low-cristobalite SiO2 (101) facet terminated by single silanols at 4.9/nm², O atom (in a molecule with no bond to the surface; bonded to H and S; donating an H bond to O) of intact adsorbed MeSO3H, at a coverage of 0.61/nm² | r2SCAN+rVV10 | bond length O-H: 1.00 Å | bond length O-S: 1.56 Å | hydrogen-bond length from H to its acceptor (donated to O): 1.61 Å | height above the adsorbate-free surface's top heavy atom: 2.3 Å
clean m-HfO2(001), O atom (in OH; bonded to H, and to 2 Hf of the surface) of reacted acetic acid (split into C2H3O (on Hf and O) and OH (on Hf)), at a coverage of 0.95/nm² | r2SCAN+rVV10 (remark: the surface is metastable, as it has a lower form; other products may be lower) | bond length O-H: 0.96 Å | shortest bond length O-Hf (to the surface): 2.11 Å | longest bond length O-Hf (to the surface): 2.17 Å | height above the adsorbate-free surface's top heavy atom: 0.3 Å
hydroxylated α-Al2O3(0001), with 15.3 bridging OH per nm², surface O atom (bonded to H and 2 Al, and to Zr of the adsorbate; donating 2 H bonds to O; 0.1 Å above the adsorbate-free surface's top heavy atom) beside intact adsorbed Zr(NEtMe)4, coverage 0.73 per nm² | r2SCAN+rVV10 | bond length O-H: 0.98 Å | shortest bond length O-Al: 1.87 Å | longest bond length O-Al: 2.06 Å | bond length O-Zr (to the adsorbate): 2.70 Å | shortest hydrogen-bond length from H to its acceptor (donated to O): 2.07 Å